PET-OMAD-S (machine-learned potential) gives Cs2GeCl5Br [I4mm, No. 107] an E_f of -1.45 eV/atom.
GGA-PBEsol predicts that In2Ni2Au [I4mm, No. 107] has an E_f of 0.04 eV/atom.
GGA-PBEsol predicts that InZr4Li [Cmmm, No. 65] has an E_f of -0.12 eV/atom.
Experiment gives MgSiO3 (Pnma) a formation enthalpy of -1457 kJ/mol, or -3.0206 eV/atom (Mg-perovskite, 298 K). DFT-LDA predicts that bridgmanite (MgSiO3) [Pnma, No. 62] (remark: doubtful: it includes the strain energy of another functional's geometry) has an E_f of -3.02 eV/atom.
MACE-MPA-0 (machine-learned potential) predicts that RuNiIr6 [Cmmm, No. 65] has an E_f of 0.00 eV/atom.
mBEEF predicts that Cs3NiO2 [P42/mnm] has an E_f of -1.13 eV/atom.
MS0 predicts that YNi4Si6 [I-42m] has an E_f of -0.28 eV/atom.
RPA@PBEsol predicts that Mn3Ge [I4/mmm, No. 139] (remark: doubtful: it includes the strain energy of another functional's geometry) has an E_f of -0.20 eV/atom.
RPA@r2SCAN predicts that Ta2Ag [Fmmm] has an E_f of 0.16 eV/atom.
MACE-MPA-0+D3(BJ) (machine-learned potential) gives IrNaS2 [P-3m1, No. 164] an E_f of -0.79 eV/atom.
SevenNet-l3i5 (machine-learned potential) predicts that Nb7Mo3 [C2/m, No. 12] has an E_f of -0.08 eV/atom.
DFT-LDA predicts that RuMoSi [P-6m2, No. 187] has an E_f of -0.40 eV/atom.
GGA-PBEsol predicts that Ca3SrO12 [C2, No. 5] has an E_f of -1.53 eV/atom.
MACE-MPA-0 (machine-learned potential) gives Pb3CGe2 [P-4m2, No. 115] an E_f of 0.69 eV/atom.
In the lab, Zn2SiO4 (willemite, R-3) shows a formation enthalpy of -1636.5 kJ/mol (298 K). DFT-LDA gives Zn2SiO4 [I-42d] (remark: doubtful: it includes the strain energy of another functional's geometry) an E_f of -2.34 eV/atom.
GGA-PBEsol predicts that YTlSe2 [R-3m] has an E_f of -1.37 eV/atom.
GGA-PBEsol gives Ni2MnTa [I4/mmm, No. 139] an E_f of -0.22 eV/atom.
r2SCAN+D3(BJ) gives TaNbS4 [R3m] an E_f of -1.27 eV/atom.
PET-OMAD-S (machine-learned potential) gives HgPt2Sc [P4/mmm, No. 123] an E_f of -0.77 eV/atom.
HSE06 hybrid DFT gives In3Y2LaSe6 [C2/m, No. 12] (C2/m order with 56% unlike pairs) an E_f of -1.50 eV/atom.
SevenNet-l3i5 (machine-learned potential) gives Fe4TiHf3 [P4/mmm, No. 123] an E_f of -0.40 eV/atom.
rMS-RPBEl gives ReZrSe4 [Cmmm] an E_f of -0.37 eV/atom.
HSE06 hybrid DFT gives Cr2V5Ti [I4/mmm, No. 139] (remark: doubtful: it includes the strain energy of another functional's geometry) an E_f of 0.33 eV/atom.
PET-MAD-S 1.6 (machine-learned potential) predicts that CaSrPb2Se4 [P2/m, No. 10] has an E_f of -1.50 eV/atom.